## (111)-oriented germanium in which every top surface atom carries one H atom, etch step (*Ge)GeHCl2 + HF(g) → *GeH + GeHCl2F(g) (HF breaking the last Ge-Ge back bond), supercell cross-section 1.25 nm²
transition-state theory on RPBE//r2SCAN+rVV10 results
remark: r2SCAN+rVV10 missed its lab check on barriers
log10 of the elementary-step rate per free surface site in s⁻¹ from the gas at p = 1 Torr and T = 25 °C: -28.2
log10 of the elementary-step rate per free surface site in s⁻¹ from the gas at p = 1 Torr and T = 250 °C: -14.9
log10 of the elementary-step rate per free surface site in s⁻¹ from the gas at p = 1 Torr and T = 600 °C: -7.7

## Si0.5Ge0.5(100)-(2×1) surface, each dimer atom capped by one F, etch step (*Si)GeF3 + HF(g) → *SiH + GeF4(g) (HF breaking the last Ge-Si back bond; once the site has reacted with 2 F2), reactant-state bonds at one Ge centre: r(Ge–F) = 1.70/1.74/1.75 Å, r(Ge–Si) = 2.38 Å, cell area = 1.22 nm²
transition-state theory on ωB97M-V//r2SCAN+rVV10 results
remark: r2SCAN+rVV10 missed its lab check on barriers; one random arrangement of the alloy
log10 of the gas-surface reaction rate per open site in s⁻¹ at 1 Torr and 25 °C, gas phase as the initial state: -29.8
log10 of the gas-surface reaction rate per open site in s⁻¹ at 1 Torr and 250 °C, gas phase as the initial state: -15.9
log10 of the gas-surface reaction rate per open site in s⁻¹ at 1 Torr and 600 °C, gas phase as the initial state: -8.3
log10 k_ads→TS (s⁻¹) at 25 °C, adsorbed state as reactant: -24.8
log10 k_ads→TS (s⁻¹) at 250 °C, adsorbed state as reactant: -8.8
log10 k_ads→TS (s⁻¹) at 600 °C, adsorbed state as reactant: -0.3

## H-terminated Si(100)-(2×1) with one H per dimer atom, reaction Si-H* + SiH4 → Si-SiH3* + H2 (ligand exchange on a hydrogen-ended surface), slab area 1.18 nm² per cell
transition-state theory on rev-vdW-DF2//r2SCAN+rVV10 results
remark: not checked against measurements
common logarithm of the reaction rate in s⁻¹ per open site under 1 Torr of reactant gas at 100 °C: -26.2
common logarithm of the reaction rate in s⁻¹ per open site under 1 Torr of reactant gas at 200 °C: -20.0
common logarithm of the reaction rate in s⁻¹ per open site under 1 Torr of reactant gas at 300 °C: -15.9
common logarithm of the reaction rate in s⁻¹ per open site under 1 Torr of reactant gas at 400 °C: -13.0
log10 surface reaction rate constant (s⁻¹, from the adsorbed state, 100 °C): -19.7
log10 surface reaction rate constant (s⁻¹, from the adsorbed state, 200 °C): -13.1

## amorphous SiO2 with a surface OH concentration of 4.1 × 10¹⁴ cm⁻², etch step (*O)SiF3 + SF4(g) → *OSF3 + SiF4(g) (SF4 breaking the last Si-O back bond; once the site has reacted with 2 HF), Si center with bond distances of 1.56, 1.57 and 1.57 Å to F and 1.60 Å to O before reaction, 1.60 Å bond cleaved, 1.45 nm² simulation cell
transition-state theory on HSE06-D3(BJ)//r2SCAN+rVV10 with a ωB97M-V cluster correction results
remark: r2SCAN+rVV10 missed its lab check on barriers; one patch of a glass that a learned potential made; one site of one small amorphous model; the products lie above the transition state; the surface is metastable, as it has a lower form
log10 of the elementary-step rate per free surface site in s⁻¹ from the gas at p = 1 Torr and T = 25 °C: -3.9
log10 of the elementary-step rate per free surface site in s⁻¹ from the gas at p = 1 Torr and T = 250 °C: -2.1
log10 of the elementary-step rate per free surface site in s⁻¹ from the gas at p = 1 Torr and T = 600 °C: -1.0
log10 of the elementary-step rate constant in s⁻¹ from the adsorbed state at T = 25 °C: 0.9
log10 of the elementary-step rate constant in s⁻¹ from the adsorbed state at T = 250 °C: 5.2
log10 of the elementary-step rate constant in s⁻¹ from the adsorbed state at T = 600 °C: 7.6

## (0001)-oriented β-Si3N4 with a mixed surface termination of F (6.0 per nm²) and NH (6.0 per nm²), ligand transfer F* + Al(CH3)3 → CH3* + AlF(CH3)2, which hands CH3 to a top Si atom (originally bonded to 3 N and 1 F), 1.50 nm^2 surface supercell
transition-state theory on HSE06-D3(BJ)//r2SCAN+rVV10 results
remark: r2SCAN+rVV10 missed its lab check on barriers; a higher saddle may lie on the way
log10 of the gas-surface reaction rate per open site in s⁻¹ at 1 Torr and 150 °C, gas phase as the initial state: -11.8
log10 of the gas-surface reaction rate per open site in s⁻¹ at 1 Torr and 250 °C, gas phase as the initial state: -9.8
log10 of the gas-surface reaction rate per open site in s⁻¹ at 1 Torr and 350 °C, gas phase as the initial state: -8.5
log10 k_ads→TS (s⁻¹) at 150 °C, adsorbed state as reactant: -7.2
log10 k_ads→TS (s⁻¹) at 250 °C, adsorbed state as reactant: -3.8
log10 k_ads→TS (s⁻¹) at 350 °C, adsorbed state as reactant: -1.4

## GaN(10-10), with one F on each top Ga and one H on each top N, etch step *NH + HF(g) → F (on 1 Ga) + *NH-H (HF splitting its H-F bond), 0.99 nm² cell
transition-state theory on rev-vdW-DF2//r2SCAN+rVV10 results
remark: not checked against measurements
log10 of the elementary-step rate per free surface site in s⁻¹ from the gas at p = 1 Torr and T = 25 °C: -17.2
log10 of the elementary-step rate per free surface site in s⁻¹ from the gas at p = 1 Torr and T = 250 °C: -8.8
log10 of the elementary-step rate per free surface site in s⁻¹ from the gas at p = 1 Torr and T = 600 °C: -4.3
log10 of the elementary-step rate constant in s⁻¹ from the adsorbed state at T = 25 °C: -15.0
log10 of the elementary-step rate constant in s⁻¹ from the adsorbed state at T = 250 °C: -3.3
log10 of the elementary-step rate constant in s⁻¹ from the adsorbed state at T = 600 °C: 2.9

## clean a-HfO2, etch step CHF3(g) → CF2 (near the surface, with no covalent bond to it) + F (on 1 Hf) + H (on 1 O) (CHF3 breaking its C-F bond), 1.19 nm^2 surface supercell
transition-state theory on ωB97M-V//r2SCAN+rVV10 results
remark: not checked against measurements; one patch of a glass that a learned potential made
log10 of the gas-surface reaction rate per open site in s⁻¹ at 1 Torr and 600 °C, gas phase as the initial state: 4.2
log10 k_ads→TS (s⁻¹) at 25 °C, adsorbed state as reactant: 5.0
log10 k_ads→TS (s⁻¹) at 250 °C, adsorbed state as reactant: 8.3
log10 k_ads→TS (s⁻¹) at 600 °C, adsorbed state as reactant: 10.2